First-principles data

Compound & Space group & System & Theory & Remark & Result \\
\hline
intermetallic CuAl$_6$ & R$\bar{3}$ & - & r²SCAN & - & unit-cell parameter a 7.370 angstrom; c lattice constant 6.792 angstrom; density 3.515 g/cm^3; ⟨d$_{NN}$⟩ 2.724 angstrom; Cu–neighbour distance averaged over the 12 closest atoms 2.767 angstrom \\
Ti2MoPd & Fm-3m & - & r²SCAN & - & volume per atom 15 Å^3/atom \\
copper oxide (CuO) & P4$_2$/mmc & Cr-for-Cu substitution (Cr$_\text{Cu}$), site fraction 1/16 & r²SCAN & - & substitution energy E$_{sub}$ -3.9 eV \\
intermetallic PtAu$_2$Sn$_3$ & R$\bar{3}$c & Ge-for-Sn substitution (Ge$_\text{Sn}$), site fraction 1/12 & SOGGA & doubtful: it includes the strain energy of another functional's geometry & substitution energy E$_{sub}$ 0.5 eV \\
(10$\bar{1}$1) intermetallic Co$_2$Ag surface & P$\bar{3}$m1 & film thickness 6.7 Å & EAM (force field) & - & surface formation energy 1.4 J m-2 \\
magnesium vanadium oxide (MgVO$_3$) & Cmcm & (1 1 0) surface, film thickness 9.3 Å & PBEsol+SOC & - & net magnetic moment μ 0.2 μB/atom \\
Ti$_2$NAs & P6$_3$/mmc & neutral vacant Ti site (Va$_\text{Ti}$), 32 atoms per supercell & r²SCAN & - & average outward displacement of the defect's nearest neighbors 0.114 angstrom; maximum host-atom displacement 0.114 angstrom \\
intermetallic Ca$_2$AgIn$_5$ & I4/mmm & neutral In on the Ag site (In$_\text{Ag}$), 32 atoms per supercell & r²SCAN & - & N(E) within ~0.4 eV of E$_F$ 0.427 states/eV per atom \\
21R-SiC & R3m & Se-for-Si substitution (Se$_\text{Si}$) (site 1 of 7), 14.3% Se doping & r²SCAN & doubtful: the moment doesn't fit the electron count, so bands are partly filled on this k-mesh & total magnetic moment per cell 0.935 μB; largest atomic spin magnetic moment 0.412 μB \\
Zr$_6$NO$_2$ & Pnnm & - & r2SCAN+D3(BJ)-ATM & - & N(E) within ~0.4 eV of E$_F$ 0.529 states/eV per atom \\
LiCaCoH6 & - & (110) film, about 9 Å thick, with Br for the outermost H & GGA-PBEsol & - & net magnetic moment μ 0.0 μB/atom \\
ReZnPbSrO$_6$ & I$\bar{4}$ & - & r²SCAN & - & enthalpy of formation -1.9 eV/atom \\
manganese tin fluoride (Mn$_2$SnF$_6$) & P$\bar{3}$1m & (11$\bar{2}$0) surface, film thickness 5.5 Å & GGA-PBEsol & - & net magnetic moment μ 1.1 μB/atom \\
sanguite (CuKCl$_3$) & - & (0 1 0) surface, film thickness 13.7 Å & HSE & not the ground state & calculated band gap E$_g$ 2.8 eV \\
(1 0 0) intermetallic V$_8$Cr surface & I4/mmm & film thickness 4.4 Å & r²SCAN & - & surface formation energy 2.7 J m-2 \\
HgZn5S3Te3 & P3m1 & Al substituting for Zn (site 1 of 5), 1 in 15 & SOGGA11 & doubtful & total magnetic moment per cell 0.478 μB; largest atomic spin magnetic moment 0.045 μB \\
Ag$_6$GeSO$_8$ & I4$_1$/amd & - & GGA-PBEsol & - & enthalpy of formation -0.8 eV/atom \\
intermetallic WPt$_{12}$Cu$_3$ & P4/mmm & - & r²SCAN & doubtful: it includes the strain energy of another functional's geometry & enthalpy of formation -0.2 eV/atom \\
(1 1 0) intermetallic MgMnAu$_2$ surface & P4/mmm & film thickness 11.3 Å & BLYP & - & N(E) within ~0.2 eV of E$_F$ 0.452 states/eV per atom; spin polarisation of the electronic states near the Fermi level -39.84 %; largest atomic spin magnetic moment 4.080 μB \\
gamma-Nb$_4$N$_3$ & - & Co-for-Nb substitution (Co$_\text{Nb}$) (5-fold site), site fraction 1/20 & r²SCAN & - & N(E) within ~0.4 eV of E$_F$ 0.385 states/eV per atom; spin polarisation of the electronic states near the Fermi level -0.06 %; total magnetic moment per cell 2.187 μB; largest atomic spin magnetic moment 2.014 μB \\
(1 0 0) intermetallic WCr$_5$ surface & C2/m & film thickness 8.6 Å & HSE12s & - & vacuum work function 3.7 eV \\
ordered Hf$_{0.875}$Ti$_{0.125}$C & P4/mmm & P-for-C substitution (P$_\text{C}$) (site 1 of 4), site fraction 1/16 & GGA-PBEsol & - & substitution energy E$_{sub}$ 0.7 eV \\
(0 0 1) CoTeO$_3$ surface & Pnma & film thickness 5.3 Å & HSE & not the ground state & VBM depth below vacuum 6.2 eV \\
Pd3Au3Ag3In4Sn2 & R3 & - & r2SCAN-L & doubtful: it includes the strain energy of another functional's geometry & E$_{mix}$ (ref. PdAuAgSn$_2$ and PdAuAgIn$_2$, both P3m1) -15.27 meV/atom \\